Q: What does B1WC give for Mg2SnS4 (No. 121) ((100)-plane biaxial strain: +3.6%, cell clamped out of plane)?
A: The computed Eg is 3.45 eV.
In the lab, unstrained Mg2SnS4 (orthorhombic, Pnma) shows a band gap of 2.05 eV (approximate).

Q: What does HSE06+D3(BJ) give for AlBN2 (No. 11)?
A: The computed Eg is 0.00 eV.

Q: What does DFT (r2SCAN) give for Ni3Ga (No. 225)?
A: The computed Eg is 0.00 eV.
In experiments on Ni3Ga (Cu3Au type, Pm-3m), the band gap is 0 eV (a metal, no gap).

Task: estimate the hybrid DFT (HSE06) result for TiSi (Cmmm).
Answer: computed Eg 0.00 eV
As measured, TiSi (Pnma) has a band gap of 0 eV (metallic, no gap).